We ran DD-r²SCAN on a nearest-neighbor Ge_Si–H_i pair in Si (silicon) (spin magnetic moments of 1 and 0 μB in charge states 0 and -1, respectively, metastable in charge state 0) (remark: one charge is never the lowest (negative U); such barriers missed their lab check, and real ones can be far lower) and found that its electron capture barrier from Marcus theory (initial charge state 0) is 0.59 eV and its hole capture barrier from Marcus theory (initial charge state -1) is 0.17 eV.

We ran harmonic transition-state theory on optB88-vdW//rev-vdW-DF2 on the reaction Ti(N(CH3)2)2* → Ti(N(CH3)2)* + N(CH3)2* on Si/Ti-terminated C54-TiSi2(131) (axes a < b < c) (remark: the same calculation in rev-vdW-DF2 missed its lab check on barriers) and found that its 200 °C forward rate constant, log10(k/s⁻¹) is -4.8, its 300 °C forward rate constant, log10(k/s⁻¹) is -1.7, its 400 °C forward rate constant, log10(k/s⁻¹) is 0.5 and its log10 of the reverse rate constant in s⁻¹ at 300 °C, per site at unit coverages is 6.8.

When V_O in tetragonal STO (I4/mcm) (charge +2, on the O site with 2 Ti at 1.96 Å and 4 Sr at 2.76 Å, atom: Ti with 5 O at 1.78 to 1.94 Å, 2.1 Å from the defect) is calculated with r²SCAN ΔSCF (remark: such values missed their lab check, which had only other elements), the Ti 2p core-level shift relative to the perfect crystal is -0.24 eV, the Ti 2p BE shift due to initial-state effects, relative to the perfect lattice is -0.37 eV and the core-hole screening component of the titanium 2p XPS chemical shift vs. the defect-free crystal is 0.13 eV.

We ran r²SCAN+rVV10 on a free-standing (101) film of 7 cation layers cut from monoclinic (P21/c) HfO2 (bare) (remark: not checked against measurements) and found that its surface energy (mean of both faces) is 2.12 J m⁻², its relative energy ΔE referenced to monoclinic P21/c bulk is 771.6 meV per cation and its abs(E_vac(top face) − E_vac(bottom face)) is 0.00 eV.

When a nearest-neighbor B_Si–H_i pair in β-silicon nitride (spin magnetic moments of 0 and 1 μB in charge states 0 and -1, respectively, metastable in charge state -1) is calculated with DD-r²SCAN (remark: it has rearranged away from the named sites; one charge is never the lowest (negative U); one vibration describes it poorly; such barriers missed their lab check, and real ones can be far lower), the classical barrier for electron capture at charge state 0 (configuration-coordinate diagram) is 0.00 eV and the electron capture barrier from Marcus theory (initial charge state 0) is 0.01 eV.

We ran PBE0-D3(BJ)/SMD//B3LYP-D4 on In–O bond cleavage in InF2(H2O)-OIn(OH)2(H2O) (a cluster model of In2O3) by HF together with H3O⁺ in aqueous solution (alternative to the lowest reaction path found, bond from metal to entering group formed first, 3 extra explicit waters, c(etchant) = 1 mol/L, etchant fragments already together) (remark: this method missed its lab check; the metal has fewer neighbors than in many solids, so may react far more easily than its film; the metal may hold too few waters; ωB97M-V's barriers on metals are below measured ones; forms with a further bridge, which can be much lower, were left out) and found that its Gibbs energy of activation at 25 °C taken as the largest increase from the reactants or any preceding minimum is 55.4 kJ mol⁻¹.

When the gas-phase reaction MoCl5 + Si(CH3)(OSiH3)3 → Mo(CH3)Cl4 + SiCl(OSiH3)3 (second reactant: a molecular model of a methyl; surface modeled: a low-k organosilicate) is calculated with ωB97X-D3(BJ), the activation entropy at 298 K and 1 bar relative to the separated reactants on the doublet surface is -218.7 J/(mol K) and the zero-point vibrational energy contribution to the enthalpy of activation from separated reactants along the doublet path is 5.4 kJ mol⁻¹.

When a hydrogen ion (proton) bound to O at the 180° ferroelectric domain wall on (100) in polar orthorhombic (Pca2₁) Hf0.5Zr0.5O2 (polar layers in register with no change of tetragonal pattern, alternating cation planes normal to c, defect with q = +1 at (0.25, 0.75, 0.25) referred to the non-polar parent cell, O site in 3-fold coordination, domain boundary area of 51 Å² per defect) is calculated with HSE06 on r²SCAN+rVV10 geometries (remark: not checked against measurements; uncorrected for its images' field, which can attract the wall), the absolute value of the defect energy difference between the two domains is 0.013 eV.